First-principles data

Compound, Symmetry, Case, Method, Result
Ga1 N1, -, "substitutional aluminum on the gallium site neighboring interstitial hydrogen, charge -1, Cs symmetry, local vibrational mode: the 6th highest of 6, in a phonon gap", DFT (r2SCAN), "kinetic energy distribution (KED) fraction for the Al atom in the defect 0.51; fractional contribution to the mode kinetic energy from a Ga neighbour 1.83 Å away from the H of the defect 0.05; fractional contribution to the mode kinetic energy from a Ga neighbour 1.84 Å away from the H of the defect 0.05; modal KE fraction (N neighbour, 1.93 Å from defect Al) 0.03; modal KE fraction (N neighbour, 1.98 Å from defect Al) 0.03; tilt of the defect Al atom's oscillation direction away from the c-axis 53 °"
diamond cubic Si, Fd-3m, "C on Si's site next to Sb on Si's site, charge -1, Cs but nearly C3v symmetry, local vibrational mode: the 2nd highest of 2", DFT (r2SCAN), "kinetic energy distribution (KED) fraction for the C atom in the defect 0.80; fractional contribution to the mode kinetic energy from a Si neighbour 1.89 Å away from the C of the defect 0.11; greater of the fractional contributions to the mode kinetic energy from the 2 Si neighbours 1.88 Å away from the C of the defect 0.04; squared amplitude of the normalised mass-weighted eigenvector on a Si atom 1.88 Å from the defect C, smaller of 2 such values 0.04; angle of the mode eigenvector to a ⟨111⟩ axis at the defect's carbon atom 21 °"